Computed values

antipolar orthorhombic (Pbca) HfO2 with In on 6.25% of the cation sites and compensating vacancies on 1.56% of the O sites, clamped to the polar phase's (111) plane at +2% biaxial strain, in its own lowest orientation, one quasi-random Hf30In2O63 cell; r²SCAN+rVV10 (remark: not checked against measurements); energy difference from the polar Pca2_1 film, E − E<sub>film</sub>(Pca2_1): -12.6 meV per formula unit
zinc cluster (n = 6) on a bare GaN(10-10) substrate, lowest flat-lying form; r²SCAN+rVV10; d<sub>min</sub>(Zn-Zn) in the cluster: 2.38 Å; shortest distance to a surface N atom: 1.98 Å; net Bader charge of the cluster: 1.50 e; cluster net spin magnetic moment from Hirshfeld analysis: 0.0 μ_B; adhesion energy from a single-point free-cluster reference at the supported geometry (positive if bound): 7.67 eV
cleavage of SiHCl<sub>3</sub>* into SiCl<sub>3</sub>* + H* on a Mo<sub>3</sub>Si(110) slab terminated by Si and pre-covered by 3.7 N(CH<sub>3</sub>)<sub>2</sub> per nm², 1.35 nm² cell; harmonic transition-state theory on RPBE//rev-vdW-DF2 (remark: the layer rearranges into a higher form than its reference, and a lower one may exist; the search may have missed a lower arrangement of the layer; any barrier to entering the layer is left out; may be too fast, as any rise to the separated fragments isn't counted); log10(reaction probability per collision from the gas) at 300 °C, site blocking by the layer ignored: -17.5
aqueous oxidation of the Si-Ge bond of Si(OH)-Ge at a corner of a ten-atom cage cut from silicon and capped with H, as on a (111) face, with Si elsewhere (a cluster model of SiGe) by H2O2, 3 further explicit waters, etchant at 1 mol/L, multistep oxidation; ωB97M-V/C-PCM//B3LYP-D4 (remark: this method missed its lab check; in ωB97M-V/SMD it lies below a neighboring minimum, so is no barrier from that side); ΔG‡(TS1) vs. separated reactants (Si–O formation + H transfer, 25 °C): 73.3 kJ/mol
Cd-substituted wurtzite ZnO (25% cation-site substitution), (0001) film at +2% biaxial strain, one quasi-random Zn36Cd12O48 cell, uniform polarization reversal through the layered hexagonal structure; PBEsol (remark: the same calculation in r2SCAN+rVV10 missed its lab check; real films switch at far lower fields); homogeneous-switching coercive field from the path's steepest slope, forward: 17.9 MV/cm; intrinsic switching field from the maximum slope of the energy path, backward: 17.9 MV/cm
monoclinic hafnia in P2<sub>1</sub>/c, N in an interstitial position neighboring Ta at the Hf position (N<sub>i</sub>–Ta<sub>Hf</sub>), in its lowest form at each charge; r2SCAN (remark: not checked against measurements); lowest eigenvalue of the elastic dipole tensor in charge state 0 (positive for lattice expansion): -2.8 eV; intermediate eigenvalue of the elastic dipole tensor in charge state 0 (positive for lattice expansion): 4.3 eV; largest eigenvalue of the defect force-dipole tensor at charge 0 (positive when the defect expands the lattice): 9.9 eV
0.5 ML O/W(110) in the (2×1) phase with O in threefold hollows, reaction H2S → SH* + H* (dissociative adsorption), 1.13 nm² cell; rev-vdW-DF2//r²SCAN+rVV10 (remark: r2SCAN+rVV10 missed its lab check on barriers); transition-state energy relative to the adsorbed state: 0.21 eV; saddle-point energy relative to the separated reactants: -0.49 eV; reverse activation energy: 1.38 eV
GaAs in F-43m, interstitial O at the Ga core of the Lomer edge dislocation, Burgers vector 1/2⟨110⟩, line along ⟨110⟩, glide plane (001), core structure: 5/7 ring, one defect per 16.0 Å of line; HSE06 on r²SCAN geometries (remark: the same calculation in r2SCAN missed its lab check in Si; may be much too strong, as the cell's other dislocations add to the shear; the crystal between the cell's cores is strongly sheared); defect–dislocation binding energy for q = 0, positive for attraction: 1.59 eV
IrO2 in P42/mnm, dissolved Ge, rich limits set by the pure elements or spontaneous vacancies, ignoring other compounds; optB86b-vdW on r²SCAN geometries (remark: not checked against measurements); Ir-rich equilibrium activation enthalpy of interstitial diffusion, with its most stable site as the zero of energy: 6.61 eV; O-rich equilibrium activation enthalpy of interstitial diffusion, with its most stable site as the zero of energy: 9.44 eV
β-silicon nitride, Mg at the Si position neighboring Hf at the Si position (Mg<sub>Si</sub>–Hf<sub>Si</sub>), charge -1, spin 1/2, about Cs symmetry, nucleus: Si with 4 N at 1.69 to 1.72 Å, 1.69 Å from the atom with the most spin; HSE06; Voronoi spin population of the atom: 0.009 electrons; s-projected spin magnetization within the atom's PAW sphere: -0.003 electrons; atomic p spin population ρ<sub>p</sub> (PAW sphere): -0.006 electrons; integrated d spin density inside the atomic PAW sphere: 0.010 electrons
the gas-phase ligand exchange MoI4 + SiH3N(CH3)2 → Mo(N(CH3)2)I3 + SiH3I; transition-state theory with Eckart tunneling on ωB97M-V//ωB97X-D3(BJ) (remark: not checked against measurements); log₁₀ reaction probability per collision (100 °C, high-pressure limit): -9.5; log₁₀ reaction probability per collision (200 °C, high-pressure limit): -8.8; log₁₀ reaction probability per collision (300 °C, high-pressure limit): -8.4; log₁₀ reaction probability per collision (400 °C, high-pressure limit): -8.0
oxygen vacancy in amorphous In–Y–O (In:Y = 5:1); DD-PBE0 (remark: a learned potential made the glass; not checked against measurements); σ over sites of the lowest single-hop barrier for vacancy migration, charge +2: 0.39 eV
the reaction HCHO* → HCO* + H* on Mo(110) precovered with 10.7 O per nm², 1.12 nm² cell; optB88-vdW//rev-vdW-DF2 (remark: not checked against measurements; the layer rearranges into a lower form than its reference; the layer has a lower arrangement that the search missed); reaction energy relative to isolated adsorbed species, without coadsorbate interactions: -0.09 eV
clean (0001) surface of cobalt, Cl atom (in AlCl2; bonded to Al, and to 3 Co of the surface) of the adsorbed product of the step AlCl3 → AlCl2* + Cl*, coverage 1.19 per nm²; r²SCAN+rVV10 (remark: the product may have lower forms); Cl-Al bond distance: 2.39 Å; min. Cl-Co bond length (to surface): 2.49 Å; longest Cl–Co bond length to the surface: 2.60 Å; height relative to the topmost heavy atom of the surface before adsorption: 2.1 Å
hexagonal germania, Si at the Ge position (Si<sub>Ge</sub>), charge 0, C2 symmetry, local vibrational mode: the 10th highest of 10, in a phonon gap; r2SCAN; fraction of the mode's kinetic energy on an O atom 1.62 Å from the defect's Si (larger fraction of 2 such atoms): 0.17; fraction of the mode's kinetic energy on an O atom 1.63 Å from the defect's Si (larger fraction of 2 such atoms): 0.15; KE(defect Si)/KE(mode): 0.14; fractional contribution to the mode's kinetic energy from the smaller contributor of 2 oxygen atoms 1.62 Å from the defect's silicon: 0.14; fractional contribution to the mode's kinetic energy from the smaller contributor of 2 oxygen atoms 1.63 Å from the defect's silicon: 0.14; fraction of the mode's kinetic energy on a nearby Ge atom (largest contribution among 4 such atoms): 0.04
the gas-phase protolysis Ta(NH2)2Cl3 + NH3 → Ta(NH2)3Cl2 + HCl; PBE0-D3(BJ)//ωB97X-D3(BJ) (remark: the same calculation in ωB97M-V missed its lab check on transition metals' reaction enthalpies); molar reaction enthalpy Δ<sub>r</sub>H at T = 298 K: 58.1 kJ/mol
wurtzite beryllia in P6<sub>3</sub>mc, Au in an interstitial position (Au<sub>i</sub>), in the lowest form on its migration path; HSE06 (remark: a rival form or path lies close; not checked against measurements); relaxation volume for q = +1, E<sub>F</sub> at the VBM: 25.3 Å3; relaxation volume (charge state +1, electron reservoir at the CBM): 33.3 Å3
amorphous In-Zn mixed oxide with a molar In-to-Zn ratio of 1:3, Zn atom (bonded to 4 O; 2.50 Å from the defect) at interstitial H (charge +1; as a hydroxyl; nearest metals Zn at 2.2 Å, Zn at 2.5 Å, In at 2.7 Å, In at 2.8 Å and Zn at 2.8 Å); LAK on r²SCAN geometries (remark: such values missed their lab check; a learned potential made the glass); zinc-67 quadrupolar coupling C_Q: 19.8 MHz
the reaction cyclo[CH2CH2CH2CH2CH2CH2CH2CH2]* → cyclo[CH2CH2CH2CH2CH2CH2CH2CH]* + H* on Ir(100); r²SCAN+rVV10//rev-vdW-DF2 (remark: the same calculation in rev-vdW-DF2 missed its lab check); E<sub>TS</sub> − E<sub>IS</sub>, with the adsorbed reactant as initial state: 0.37 eV; saddle-point energy with respect to the gaseous reactant: -0.73 eV
an O vacancy with added F near the interface of amorphous Al2O3 on SnO(001), 2.7 Å into the SnO from interface 1; HSE06+D3(BJ) (remark: one site in one model; its depth differs with its charge; this method missed its lab check); Fermi-contact term A<sub>iso</sub> for Sn-119, atom of highest spin density, q = 0: 568.9 MHz
TaSi2 in P6222, P trapped at a vacancy of Si, P next to 5 Ta and 7 Si; r2SCAN; Bader charge on P: -1.03 e; QTAIM atomic basin volume of P: 16.2 Å3
clean (111) surface of aluminum, Al atom (in AlCl2; bonded to 2 Cl, and to 2 Al of the surface) of the adsorbed product of the step AlCl3 → AlCl2* + Cl*, coverage 0.91 per nm²; r²SCAN+rVV10 (remark: the product may have lower forms); distance from Al to its nearest bonded Cl neighbour: 2.10 Å; maximum bond distance r<sub>max</sub>(Al–Cl): 2.24 Å; shortest bond length Al-Al (to the surface): 2.62 Å; longest bond length Al-Al (to the surface): 2.63 Å; height relative to the topmost heavy atom of the surface before adsorption: 2.1 Å
antipolar o-ZrO<sub>2</sub> (Pbca) with 6.25% Lu cation substitution compensated by 1.56% vacancies on the O sublattice, clamped to the polar phase's (111) plane at +2% biaxial strain, in its own lowest orientation, one quasi-random Zr30Lu2O63 cell; HSE06 on r²SCAN+rVV10 geometries (remark: not checked against measurements); calculated E<sub>gap</sub> (counting any defect levels): 5.1 eV
α-Al<sub>2</sub>O<sub>3</sub>(0001), chlorinated, with terminal Cl and bridging OH coverages of 5.1 and 5.1 nm⁻², reaction O-H* + HfCl4 → O-HfCl3* + HCl (first ligand exchange), 1.37 nm² cell; r²SCAN+rVV10; zero-point energy correction to the activation barrier from the adsorbed state: -0.12 eV; ZPE correction to the TS energy (relative to separated reactants): -0.10 eV; ZPE correction to the pre-reaction adsorption energy: 0.02 eV; vibrational zero-point energy of the separated products relative to the separated reactants: -0.14 eV
amorphous In-Zn mixed oxide with a molar In-to-Zn ratio of 2:1, In atom (with a share of the trapped electrons; neighbours O at 2.16, 2.17 and 2.19 Å; H at 1.91 Å; nearest metal In at 2.91 Å; 1.56 Å from the defect) at an O vacancy with one H 2.5 Å away (charge -1; as H on metal; the missing O was bonded to 4 In; the metals nearest to the vacant site are In at 1.6 Å, In at 1.9 Å, In at 2.4 Å, In at 2.6 Å and Zn at 3.6 Å); HSE06 on r²SCAN geometries (remark: such values missed their lab check, which had only other elements; a learned potential made the glass; it may ionize in a larger cell; metals trap two of the electrons, and in HSE06 such forms are almost never as stable as charge +1); C_Q(¹¹⁵In): 178 MHz; asymmetry η<sub>Q</sub> of the quadrupole coupling tensor: 0.40
4H-SiC in P63mc, As on Si's site next to vanadium (V, which isn't a vacancy) on Si's site, 4H polytype, charge 0, spin 1, on the hexagonal site of Si and the quasi-cubic site of Si, about Cs symmetry, nucleus: As with 4 C at 1.89 to 1.94 Å, part of the defect, 3.17 Å from the atom with the most spin; DD-PBE0 on HSE06 geometries; C<sub>Q</sub>(⁷⁵As): -29.0 MHz; Voronoi spin population of the atom: 0.015 electrons
Ta(110) + 7.3 F nm⁻² (terrace), etch step *TaOF + *F → TaOF2(g) (the Ta is an adatom, and takes F from the terrace), 1.23 nm² cell; transition-state theory on rev-vdW-DF2//r²SCAN+rVV10 (remark: not checked against measurements; a higher saddle may lie on the way; its electronic state is in doubt; the products lie above the transition state); log10 of the rate constant for crossing the barrier (in s⁻¹) at 25 °C: -0.8; log10 of the rate constant for crossing the barrier (in s⁻¹) at 250 °C: 5.2; log10 of the rate constant for crossing the barrier (in s⁻¹) at 600 °C: 8.4
amorphous InGaZnO<sub>4</sub> surface with 6.9 OH groups per nm², band of the Ti-O stretch of OH bonded to Ga and Ti (mixed with the Ga-O stretch of O bonded to Ga and Ti; one mode per cell) at the reacting site after the step O-H* + TiCl4 → O-TiCl3* + HCl, 1.2 nm² cell; PBEsol (remark: not checked against measurements; one small patch, and a learned potential made the glass; the product may have lower forms; rough, from few k-points); I<sub>IR</sub> per cell (in-plane, x + y): 150 km/mol
otherwise H-covered Ge(001)-2×1, reaction H2O(g) → OH* + H* (dissociative adsorption; OH goes to the Sn atom and H to the Ge atom) at the two atoms of one dimer (bare Ge and bare Sn), 2.56 nm² cell; rev-vdW-DF2//r²SCAN+rVV10 (remark: r2SCAN+rVV10 missed its lab check on barriers); transition-state energy relative to the adsorbed state: 1.06 eV; saddle-point energy relative to the separated reactants: 0.57 eV; reverse activation energy: 1.21 eV
a-InGaZnO (In:Ga:Zn = 2:1:2), O atom (bonded to 1 In and 3 Zn at 1.92 to 2.13 Å), defect-free, quenched sample 5; LAK on r²SCAN geometries (remark: such values missed their lab check; a learned potential made the glass); ¹⁷O NMR quadrupolar coupling parameter C_Q: -1.87 MHz
amorphous phase of La<sub>2</sub>O<sub>3</sub>, reaction La-O + H2 → La-H + H-O of one molecule with one La-O bond, mean over 3 typical bonds; rev-vdW-DF2 on r²SCAN+rVV10 geometries (remark: the same calculation in r2SCAN+rVV10 missed its lab check on reaction energies; a learned potential made the glass; the search is unsure in glasses with a metal; many such bonds gave no path; at some sites the attacked bond doesn't fully break; the product is barely a minimum; at some sites it includes a lasting rearrangement of the glass); energy of reaction from the separated gas molecule and glass, negative when energetically favored: 0.71 eV
elementary step RuHCl3* → RuCl3* + H* at the Al/Ru-terminated (110) surface of RuAl; optB88-vdW//rev-vdW-DF2 (remark: this method puts whole depositions too far uphill); reaction energy relative to isolated adsorbed species, without coadsorbate interactions: 0.22 eV